According to RPBE//r²SCAN+rVV10, the etch step (*Si)2SiCl2 + Cl(g) → (*Si)SiCl3 + *Si• (Cl• breaking the Si-Si back bond; once the site has reacted with 1 Cl2) on Si(111) with every top Si atom bearing a single Cl (1.15 nm² cell) (remark: not checked against measurements; an adsorbed atom starts beneath the surface; includes the strain of a crowded layer; without the halogen atom's spin-orbit coupling) has an adsorption energy E_ads prior to reaction, with negative values for exothermic adsorption of -0.15 eV.

At the HSE06 (partly with r²SCAN force constants) + T-matrix and Boltzmann transport level, interstitial Fe (Fe_i) in sapphire (Al2O3) (charge +2, no free-carrier scattering, averaged over directions) (remark: the same calculation in r2SCAN missed its lab check on dopants that give free carriers; the defect's scattering is probably a little low) shows a defect concentration giving Δκ_L/κ_L,0 = −10% at room temperature of 3.9e+19 cm^-3 and a defect concentration giving Δκ_L/κ_L,0 = −50% at room temperature of 6.4e+20 cm^-3.

At the transition-state theory on RPBE//r²SCAN+rVV10 level, the reaction O-VOCl2* + H2O → O-VOCl(OH)* + HCl (co-reactant's ligand exchange; following O-H* + VOCl3 → O-VOCl2* + HCl; the grafted V is bonded to one O of the surface) on α-cristobalite SiO2(101) with single silanols (one OH per surface Si) at 4.9 per nm² (1.63 nm² cell) (remark: r2SCAN+rVV10 missed its lab check on barriers; the products lie above the transition state) shows a base-10 logarithm of the rate constant (s⁻¹) at 300 °C, with the adsorbed state as the initial state of 2.8 and a base-10 logarithm of the rate constant (s⁻¹) at 400 °C, with the adsorbed state as the initial state of 4.0.

At the harmonic transition-state theory on RPBE//rev-vdW-DF2 level, the decomposition CH3C(CH2)NC(CH3)NC(CH2)CH2* → CH2C(CH2)NC(CH3)NC(CH2)CH2* + H* over Ni-terminated δ-Ni2Si(100), indexed with b < a < c shows a log10 of the forward rate coefficient in s⁻¹ at 200 °C of 4.6, a log10 of the forward rate coefficient in s⁻¹ at 300 °C of 6.0, a log10 of the forward rate coefficient in s⁻¹ at 400 °C of 7.0 and a log10 of the backward rate constant in site⁻¹ s⁻¹ at 300 °C and unit coverages of 8.6.

According to HSE06 hybrid DFT, V_O in a-In-Ga-O (In:Ga = 1:5) (180-atom sample no. 5, Fermi level at the conduction band minimum, against ½O2) (remark: a learned potential made the glass; not checked against measurements; corrected for the glass's own relaxation) has a ΔE_f of the most stable configuration among the sites, q = +2 of 3.02 eV and a ΔE_f of the most stable configuration among the sites, q = 0 of 2.54 eV.

At the ωB97M-V/SMD//B3LYP-D4 level, the aqueous oxidation of the Si-H bond of SiH(SiH3)2-H (a cluster model of silicon) by H2O2 with H3O⁺ (3 further explicit waters, etchant at 1 mol/L, its parts already together, one-step oxidation) (remark: this method missed its lab check; the change with temperature is unreliable; probably too high, as this functional overestimates saddles with a long O-O bond) shows an effective activation Gibbs energy at 80 °C (maximum rise above the lowest preceding minimum, reactants included) of 153.5 kJ mol⁻¹ and a decadic logarithm of the Eyring–Polanyi rate per bond in s⁻¹ at 80 °C with the pre-formed etchant complex at 1 mol dm⁻³ of -9.8.

According to DD-r²SCAN, a substitutional N impurity at the O site (NO) in monoclinic HfO2 (on the O site with 3 Hf neighbours at a mean 2.08 Å, net spin 0 μB at charge +1 and 1 μB at charge 0) (remark: one charge is never the lowest (negative U); a lower electronic state was found; such values missed their lab check) has an E_em for electron capture at q = +1 (vertical, if radiative) of 0.31 eV.

At the transition-state theory on r²SCAN+rVV10 level, the reaction MoOF3* + H2 → MoHOF2* + HF on amorphous Si3N4 with 4.3 NH2 and 4.3 NH per nm², carrying the product of N-H* + MoOF4 → N-MoOF3* + HF (1.16 nm² cell, gas at 10 Pa) (remark: not checked against measurements; an unconfirmed saddle; its edge-sharing tetrahedra may be unusually reactive; one patch of a glass that a learned potential made; the slab has a lower form; with estimated vibrations) shows a log₁₀ of the net reaction rate per surface site (s⁻¹) at 150 °C, side reactions ignored of -14.6, a log₁₀ of the net reaction rate per surface site (s⁻¹) at 250 °C, side reactions ignored of -11.1, a log₁₀ of the net reaction rate per surface site (s⁻¹) at 350 °C, side reactions ignored of -8.6 and a log₁₀ of the net reaction rate per surface site (s⁻¹) at 450 °C, side reactions ignored of -6.9.

At the a collision-limit estimate on ωB97M-V//PBE0-D3(BJ) level, the gas-phase reaction RuCpCl(CO)2 → RuCl(CO)2 + Cp (remark: not checked against measurements) shows a maximum possible log10 k∞ at 200 °C, k∞ in s⁻¹ of -16.9, a maximum possible log10 k∞ at 300 °C, k∞ in s⁻¹ of -10.3 and a maximum possible log10 k∞ at 400 °C, k∞ in s⁻¹ of -5.7.

At the GGA-PBEsol level, Pt2CuIn [P4/mmm] (remark: not checked against measurements) shows an a-axis Drude plasma energy squared of 19.9 eV² and a squared Drude plasma frequency (ħω_p)² along c of 36.2 eV².

According to r²SCAN+rVV10, Sn substituting for Se in free-standing monolayer InSe (remark: such values missed their lab check) has a (0/−1) thermodynamic transition level above the valence band edge of 1.71 eV, a (0/−1) thermodynamic transition level below the conduction band edge of 0.36 eV, a defect level ε(0/-1) with respect to the vacuum level of -4.56 eV, a (−1/−2) thermodynamic transition level above the valence band edge of 2.21 eV, a (−1/−2) thermodynamic transition level below the conduction band edge of -0.14 eV and a defect level ε(-1/-2) with respect to the vacuum level of -4.06 eV.

According to ωB97M-V//ωB97X-D3(BJ), the gas-phase dissociation HfCl2Br2⁻ → HfCl2Br⁻ + Br (remark: not checked against measurements) has a fragmentation energy at 0 K of 4.37 eV.